Q: What does DFT-r2SCAN give for the (001) surface of WMo6 (I4/mmm) (11.0 Å film)?
A: The surface energy γ is 3.6 J m⁻².

Task: estimate the MACE-MPA-0 (machine-learned potential) result for a (100)-oriented surface of MgGaAs (C2) (11.1 Å thin film) (remark: doubtful).
Answer: surface energy γ 0.4 J m⁻²

Q: What does DFT-r2SCAN give for a (11-20)-oriented surface of Ga4BAs3Sb2 (R3m) (4.0 Å thin film)?
A: The surface energy γ is 0.5 J m⁻².

Q: What does DFT (LDA) give for a (001)-oriented surface of SrCa2Ir (Cmcm) (18.4 Å thin film) (remark: doubtful: it includes the strain energy of another functional's geometry)?
A: The surface energy γ is 0.6 J m⁻².

Q: What does DFT-r2SCAN give for a (001)-oriented surface of BaHfS3 (Pnma) (10.4 Å thin film) (remark: doubtful: it includes the strain energy of another functional's geometry)?
A: The surface energy γ is 0.7 J m⁻².

Task: estimate the WC result for a (001)-oriented surface of Ru2Si (C2/m) (21.7 Å thin film) (remark: doubtful: it includes the strain energy of another functional's geometry).
Answer: surface energy γ 2.9 J m⁻²

Task: estimate the DFT-PBEsol result for a (010)-oriented surface of Au7Zn2Ga2 (Imm2) (12.4 Å thin film).
Answer: surface energy γ 0.8 J m⁻²

Q: What does DFT-r2SCAN give for a (100)-oriented surface of Pd8SbSe2 (C2/m) (13.9 Å thin film)?
A: The surface energy γ is 0.6 J m⁻².